{"formula": "wurtzite polymorph of ZnO", "case": "film orientation (0001), biaxial strain -1%, domain state: single", "xc": "PBEsol", "remark": "not checked against measurements", "second-order elastic constant C11 [GPa]": 204, "second-order elastic constant C12 [GPa]": 128, "second-order elastic constant C13 [GPa]": 115, "second-order elastic constant C33 [GPa]": 236, "second-order elastic constant C44 [GPa]": 34}
{"formula": "wurtzite GaN with Sc on 16.7% of the cation sites", "case": "(0001) film at -3% biaxial strain, one quasi-random Ga40Sc8N48 cell, single domain", "xc": "LDA", "remark": "not checked against measurements", "second-order elastic constant C11 [GPa]": 354, "second-order elastic constant C12 [GPa]": 176, "second-order elastic constant C13 [GPa]": 135, "second-order elastic constant C33 [GPa]": 386, "second-order elastic constant C44 [GPa]": 70}
{"formula": "Y–Ga co-doped polar o-phase ZrO2 (Pca2_1) with Y on 3.12% and Ga on 3.12% of cation sites, compensated by vacancies on 1.56% of O sites", "case": "zero external stress, one Zr30YGaO63 SQS supercell, one domain, index 1 for the long axis and 3 for the polar axis, pointing along P relative to fluorite", "xc": "r²SCAN", "remark": "not checked against measurements", "second-order elastic constant C11 [GPa]": 323, "second-order elastic constant C22 [GPa]": 382, "second-order elastic constant C33 [GPa]": 381, "second-order elastic constant C23 [GPa]": 128, "second-order elastic constant C13 [GPa]": 100, "second-order elastic constant C12 [GPa]": 132}
{"formula": "wurtzite GaN with Lu on 50% of the cation sites", "case": "stress-free, one quasi-random Ga24Lu24N48 cell, single domain", "xc": "HSE06", "remark": "not checked against measurements", "second-order elastic constant C11 [GPa]": 225, "second-order elastic constant C12 [GPa]": 127, "second-order elastic constant C13 [GPa]": 119, "second-order elastic constant C33 [GPa]": 165, "second-order elastic constant C44 [GPa]": 74}
{"formula": "polar orthorhombic (Pca21) ZrO2 with Se on 1.56% of the anion sites", "case": "mechanically free, Zr32O63Se cell, monodomain, long axis as 1, polarization as 3, sign of P taken from the fluorite reference", "xc": "HSE06", "remark": "not checked against measurements", "second-order elastic constant C11 [GPa]": 336, "second-order elastic constant C22 [GPa]": 380, "second-order elastic constant C33 [GPa]": 372, "second-order elastic constant C23 [GPa]": 124, "second-order elastic constant C13 [GPa]": 92, "second-order elastic constant C12 [GPa]": 131}
{"formula": "wz-AlN:Ga,La with 12.5% Ga and 12.5% La as percentages of all cation sites", "case": "fully relaxed, single Al36Ga6La6N48 SQS, single domain", "xc": "PBEsol", "remark": "not checked against measurements", "second-order elastic constant C11 [GPa]": 281, "second-order elastic constant C12 [GPa]": 125, "second-order elastic constant C13 [GPa]": 105, "second-order elastic constant C33 [GPa]": 286, "second-order elastic constant C44 [GPa]": 76}
{"formula": "wurtzite Al0.67Sc0.33N in which Zn replaces 2.08% of the cations and O replaces 2.08% of the anions", "case": "fully relaxed, single Al31Sc16ZnN47O SQS, single domain", "xc": "PBEsol", "remark": "not checked against measurements", "second-order elastic constant C11 [GPa]": 293, "second-order elastic constant C12 [GPa]": 151, "second-order elastic constant C13 [GPa]": 132, "second-order elastic constant C33 [GPa]": 172, "second-order elastic constant C44 [GPa]": 95}
{"formula": "wurtzite Al0.67Sc0.33N in which Ti replaces 4.17% of the cations and C replaces 4.17% of the anions", "case": "fully relaxed, single Al30Sc16Ti2C2N46 SQS, single domain", "xc": "PBEsol", "remark": "not checked against measurements", "second-order elastic constant C11 [GPa]": 293, "second-order elastic constant C12 [GPa]": 153, "second-order elastic constant C13 [GPa]": 132, "second-order elastic constant C33 [GPa]": 173, "second-order elastic constant C44 [GPa]": 101}
{"formula": "wz-Al0.75Sc0.25N with a cation-site Y concentration of 2.08%", "case": "fully relaxed, single Al35Sc12YN48 SQS, single domain", "xc": "HSE06", "remark": "not checked against measurements", "second-order elastic constant C11 [GPa]": 325, "second-order elastic constant C12 [GPa]": 146, "second-order elastic constant C13 [GPa]": 129, "second-order elastic constant C33 [GPa]": 243, "second-order elastic constant C44 [GPa]": 104}
{"formula": "zirconium-doped wurtzite AlN (6.25% of the cation sites) with 2.08% compensating cation vacancies", "case": "(0001) film, εxx = εyy = -1%, single SQS cell (Al44Zr3N48), single ferroelectric domain", "xc": "r²SCAN", "remark": "not checked against measurements", "second-order elastic constant C11 [GPa]": 384, "second-order elastic constant C12 [GPa]": 154, "second-order elastic constant C13 [GPa]": 112, "second-order elastic constant C33 [GPa]": 338, "second-order elastic constant C44 [GPa]": 110}
{"formula": "wz-GaN with a cation-site Y concentration of 25%", "case": "fully relaxed, single Ga36Y12N48 SQS, single domain", "xc": "r²SCAN", "remark": "not checked against measurements", "second-order elastic constant C11 [GPa]": 258, "second-order elastic constant C12 [GPa]": 127, "second-order elastic constant C13 [GPa]": 113, "second-order elastic constant C33 [GPa]": 247, "second-order elastic constant C44 [GPa]": 70}
{"formula": "wz-GaN with a cation-site La concentration of 16.7%", "case": "(0001) film, εxx = εyy = -2%, single SQS cell (Ga40La8N48), single ferroelectric domain", "xc": "LDA", "remark": "not checked against measurements", "second-order elastic constant C11 [GPa]": 280, "second-order elastic constant C12 [GPa]": 153, "second-order elastic constant C13 [GPa]": 119, "second-order elastic constant C33 [GPa]": 311, "second-order elastic constant C44 [GPa]": 59}
{"formula": "polar orthorhombic (Pca21) Hf0.5Zr0.5O2 with Nd on 12.5% of the cation sites and compensating vacancies on 3.12% of the O sites", "case": "zero external stress, one Hf14Zr14Nd4O62 SQS supercell, one domain, index 1 for the long axis and 3 for the polar axis, pointing along P relative to fluorite", "xc": "PBEsol", "remark": "not checked against measurements", "second-order elastic constant C11 [GPa]": 303, "second-order elastic constant C22 [GPa]": 351, "second-order elastic constant C33 [GPa]": 353, "second-order elastic constant C23 [GPa]": 128, "second-order elastic constant C13 [GPa]": 111, "second-order elastic constant C12 [GPa]": 136}
{"formula": "wz-AlN with a cation-site B concentration of 4.17%", "case": "(0001) film, εxx = εyy = -1%, single SQS cell (Al46B2N48), single ferroelectric domain", "xc": "r²SCAN", "remark": "not checked against measurements", "second-order elastic constant C11 [GPa]": 435, "second-order elastic constant C12 [GPa]": 155, "second-order elastic constant C13 [GPa]": 109, "second-order elastic constant C33 [GPa]": 420, "second-order elastic constant C44 [GPa]": 122}
{"formula": "wz-Al0.67Sc0.33N with a cation-site B concentration of 16.7%", "case": "(0001) film, εxx = εyy = -2%, single SQS cell (Al24Sc16B8N48), single ferroelectric domain", "xc": "r²SCAN+rVV10", "remark": "not checked against measurements", "second-order elastic constant C11 [GPa]": 303, "second-order elastic constant C12 [GPa]": 168, "second-order elastic constant C13 [GPa]": 128, "second-order elastic constant C33 [GPa]": 248, "second-order elastic constant C44 [GPa]": 82}
{"formula": "polar orthorhombic (Pca21) ZrO2 with Bi on 18.8% of the cation sites and compensating vacancies on 4.69% of the O sites", "case": "zero external stress, one Zr26Bi6O61 SQS supercell, one domain, index 1 for the long axis and 3 for the polar axis, pointing along P relative to fluorite", "xc": "LDA", "remark": "not checked against measurements; a more distorted form of the stress-free polar phase is lower", "second-order elastic constant C11 [GPa]": 300, "second-order elastic constant C22 [GPa]": 296, "second-order elastic constant C33 [GPa]": 305, "second-order elastic constant C23 [GPa]": 118, "second-order elastic constant C13 [GPa]": 101, "second-order elastic constant C12 [GPa]": 118}